Sr2In2Sn [C2/m]
functional: r²SCAN
average volume per atom: 34 Å³ per atom

Hf4FeN2 [Cmcm]
functional: r²SCAN
average volume per atom: 14 Å³ per atom

FrLa2F7 [Cmmm]
functional: r²SCAN
average volume per atom: 21 Å³ per atom

Pd4P [Pm]
functional: r²SCAN
average volume per atom: 15 Å³ per atom

RhPt5Zn4 [P4/mmm]
functional: r²SCAN
average volume per atom: 14 Å³ per atom

ZrAg2Au [I-4m2]
functional: r²SCAN
average volume per atom: 18 Å³ per atom

MnRh5Pt6 [Immm]
functional: r²SCAN
average volume per atom: 15 Å³ per atom

C12H10O4 [P-1]
functional: r2SCAN+rVV10
average volume per atom: 9 Å³ per atom

TiMnFeGa [F-43m]
functional: r²SCAN
average volume per atom: 14 Å³ per atom

V4Pt2CN [P-3m1]
functional: r²SCAN
average volume per atom: 12 Å³ per atom

Mg4Ag3Al [P4/mmm]
functional: r²SCAN
average volume per atom: 18 Å³ per atom

Li3USn2Te6 [C2/m]
functional: r2SCAN+rVV10
average volume per atom: 29 Å³ per atom

LaY2ScSb4 [P2/m]
functional: r2SCAN+rVV10
average volume per atom: 30 Å³ per atom

CaIrInSn [Cmc21]
functional: r²SCAN
average volume per atom: 22 Å³ per atom

Ti5MnSb2 [I4/mcm]
functional: r²SCAN
average volume per atom: 18 Å³ per atom

Ag3NbO4 [C2/c]
functional: r²SCAN
average volume per atom: 15 Å³ per atom